Simulation summary

* monoclinic GaAlO₃ (C2/m): r2SCAN shear modulus 95 GPa, tensile modulus 246 GPa
* orthorhombic ordered Rb₀.₇₅K₀.₂₅NbN₂ (P2₁2₁2₁): r2SCAN formation energy from the elements -1.0 eV per atom
* LaIrInGe2 (P4/nmm): r2SCAN magnetic moment 0.0 Bohr magnetons per atom
* hexagonal BaRh₂ (P6/mmm): PBE magnetic moment 0.4 Bohr magnetons per atom
* zinc-doped GaSb with a dopant concentration of 10^20.56 cm⁻³, annealed at 350 °C after growth at 700 °C, an anion share of 0.6 and a hydrogen partial pressure of 10^−3 bar: HSE (33% exact exchange) defect energies in mass action base-10 logarithm of the equilibrium solubility in cm⁻³ 20.54
* magnesium-doped GaP with a dopant concentration of 10^16.9 cm⁻³, annealed at 550 °C after growth at 720 °C, an anion share of 0.5 and a hydrogen partial pressure of 10^−1 bar: HSE (33% exact exchange) defect energies in mass action log₁₀(p/cm⁻³) 16.88
* Ca3CrN3H (P63/m): r2SCAN+rVV10 magnetic moment 0.0 Bohr magnetons per atom
* 10^16.5 cm⁻³ Mg-doped CuGaS₂ from growth at 925 °C, Cu share 1 and anion share 1: our DFT code (r2SCAN) EA − EV 0.0851 eV, supersaturation (μ − μ_sat) -0.954 eV
* tetragonal Ba₃Pd₈ (P4̄m2): r2SCAN magnetic moment 0.0 Bohr magnetons per atom
* Ge grown at 700 °C and doped with Al to 10^19.95 cm⁻³: VASP (PBEsol) (remark: an upper limit) log₁₀ of the concentration of compensating charges in cm⁻³ 12
* trigonal UAl₂Si₂ (P3̄m1): r2SCAN E_compound − E_competing phases 36 meV atom⁻¹, electronic DOS g(EF) 0.52 per eV per atom
* LaPt3 (Pm-3m), (221) surface: PBE surface energy γ 0.9 J m-2
* tetragonal Pt₂BeB₂(103) surface (I4/mmm): PBE surface energy γ 1.1 J m-2
* Cs2Ag2SnS4 (Pccm): r2SCAN magnetic moment 0.0 Bohr magnetons per atom
* tetragonal LaRh₂Si₂(001) surface (I4/mmm), another cut: r2SCAN+rVV10 surface energy γ 1.7 J m-2
* tetragonal La₄Cu₄O₄Se₃S (P4mm): r2SCAN crystallographic density Dx 6.65 g/cm3, E_compound − E_competing phases 0 meV atom⁻¹, E_coh 5.56 eV per atom